{"compound": "Ge3Si(0 1 0)", "space_group": "Pmc21", "system": "20.6 Å film, hydrogen-capped", "method": "HSE06", "calculated smallest direct gap [eV]": 1.189}
{"compound": "ZrTiO4", "space_group": "I41md", "method": "r2SCAN+rVV10", "volume [Å³ per atom]": 11.5}